Calculated properties

crystal & symmetry & system & experiment & method & remark & effective mass of electrons [m0] \\
\hline
ordered GaSe0.25S0.75 & P3m1 & (0001) in-plane biaxial strain of -0.8% & - & PBE+D3 & doubtful & 0.56 \\
GaAlO3 & R-3c & - & - & DFT (PBE) & - & 0.30 \\
NaSbTe2 & R-3m & +3.6% uniaxial strain along [0001] & - & DFT (PBEsol) & - & 0.13 \\
Sb2O3 & P-3m1 & - & - & PBE+D3(BJ) & - & 0.22 \\
ordered Al0.125In0.125Ga0.75As & I-42m & -0.5% uniaxial strain parallel to [100] & - & DFT (LDA) & - & 0.03 \\
Al3PAsSb & P3m1 & - & - & DFT (PBEsol) & - & 0.33 \\
Sc2O3 & Pbcn & using the Y2O3 cell parameters & - & DFT (r2SCAN) & - & 1.81 \\
TiSi2O6 & C2/c & - & - & DFT (PBE) & doubtful & 6.65 \\
InAl5N6 & P3m1 & - & - & DFT (PBEsol) & - & 0.36 \\
ordered Mg0.4Cd0.6Se0.2Te0.8 & R3m & - & - & mBJ & - & 0.20 \\
GeSi2O6 & C222 & under biaxial strain of +3.6% in the (100) plane, other dimensions fixed & - & DFT (PBEsol) & - & 0.52 \\
rutile-type CaCl2 & - & - & - & DFT (PBEsol) & - & 0.92 \\
BAl6PAs6 & Imm2 & - & - & WC & - & 0.39 \\
GaAlS3 & R32 & - & - & DFT (PBE) & doubtful & 0.45 \\
rhombohedral CdTiO3 & - & - & - & DFT (PBE) & - & 2.19 \\
SnGe3Se4 & Pm & - & - & DFT (LDA) & - & 0.21 \\
LiMnO2 & P-1 & under biaxial strain of -4.5% in the (001) plane, other dimensions fixed & - & DFT (PBE) & - & 1.74 \\
beta-Si3N4 & - & +3.6% uniaxial strain parallel to [1-100] & Si3N4 (amorphous): electron mass 0.5 m_e (film, approximate value) & GFN1-xTB (tight binding) & - & 1.29 \\
ordered PbZr0.5Ti0.5O3 & Pmm2 & +1% uniaxial strain parallel to [001] & - & DFT (LDA) & - & 0.32 \\
Pb2NiMoO6 & Fm-3m & - & - & DFT (PBEsol) & doubtful & 0.64 \\
CdPb3O4 & - & atomically thin sheet & - & DFT (PBEsol) & - & 0.68 \\
hexagonal La2O3 & P-3m1 & under biaxial strain of +1.6% in the (0001) plane, other dimensions fixed & - & TPSS & doubtful & 1.34 \\
Pb4SnTe5 & I4/mmm & - & - & revTPSS & - & 0.13 \\
monoclinic HfO2 & - & +1.6% uniaxial strain parallel to [010] & - & DFT (PBE) & - & 1.27 \\
ScAlO3 & C2/m & - & - & DFT (PBE) & - & 1.35 \\
rocksalt PbSe & Fm-3m & under biaxial strain of +1.6% in the (001) plane, other dimensions fixed & unstrained PbSe (Fm-3m): electron mass 0.3 m_e (density-of-states) & DFT (PBE) & - & 0.14 \\
CaSe & Fm-3m & using the PbSe cell parameters & - & DFT (PBEsol) & - & 0.42 \\
Li2TaNbO6 & P4/m & - & - & LDA (VWN) & - & 0.44 \\
AlB3N4 & Imm2 & under 8 GPa pressure & - & PBE+D3(BJ) & - & 0.42 \\
Zn3SSe2 & Cmc2_1 & (100) in-plane biaxial strain of -4.5% & - & DFT (r2SCAN) & - & 0.15 \\
BaPbSn2O6 & Amm2 & +1% biaxial strain in the (001) plane & - & DFT (PBE) & - & 0.21 \\
La4Y2O9 & C2/m & - & - & DFT (r2SCAN) & - & 1.22 \\